Calculated properties

formula & symmetry & case & functional & result \\
\hline
rhombohedral La$_{6}$RhCo & R-3 & (10-10) slab, thickness t = 9.7 Å & PBEsol & density of states within about 0.2 eV of the Fermi level 1.267 states/eV per atom \\
tetragonal SrNi$_{4}$Sn$_{2}$ & I4/mcm & (1 0 1) slab, thickness t = 13.7 Å & r2SCAN & density of states within about 0.2 eV of the Fermi level 0.680 states/eV per atom \\
trigonal SrLaPt$_{2}$As$_{2}$ & P-3m1 & (11-20) slab, thickness t = 6.4 Å & r2SCAN+SOC & density of states within about 0.2 eV of the Fermi level 0.832 states/eV per atom \\
HfMo$_{2}$Ga$_{2}$ & - & thin film exposing the (100) face, ~10 Å thick, indexed on the ordered crystal's axes, outermost Ga replaced by In & HSE06 & density of states within about 0.2 eV of the Fermi level 0.500 states/eV per atom \\
hexagonal Zr$_{2}$PbC & P6$_{3}$/mmc & (11-20) slab, thickness t = 6.7 Å & HSE06 & density of states within about 0.2 eV of the Fermi level 0.459 states/eV per atom \\
Mn5Ir & P-62m & (10-10) surface, 11.3 Å film & HSE06 & density of states within about 0.2 eV of the Fermi level 0.650 states/eV per atom \\
hexagonal LaRuIn & P-62m & (10-10) slab, thickness t = 6.4 Å & vdW-DF-cx & density of states within about 0.2 eV of the Fermi level 0.484 states/eV per atom \\
rhombohedral BaAgZn$_{2}$ & R3m & - & HISS & density of states within about 0.2 eV of the Fermi level 0.462 states/eV per atom; mean Fermi velocity 6.741 10⁵ m/s \\
MAX-phase V$_{2}$CGe & - & (11-20) slab, thickness t = 4.5 Å & r2SCAN & density of states within about 0.2 eV of the Fermi level 0.570 states/eV per atom \\
Hf2Nb2CN2 & Imm2 & (100) surface, 4.4 Å film & HSE03 & density of states within about 0.2 eV of the Fermi level 0.303 states/eV per atom \\
trigonal IrCo & P-3m1 & (10-10) slab, thickness t = 9.2 Å & TM & density of states within about 0.2 eV of the Fermi level 1.249 states/eV per atom; spin polarisation near the Fermi level -15.45 %; largest spin moment on one atom 1.931 μB \\
orthorhombic WCoPt & Imm2 & - & r2SCAN-L & density of states within about 0.2 eV of the Fermi level 0.758 states/eV per atom; mean Fermi velocity 4.088 10⁵ m/s \\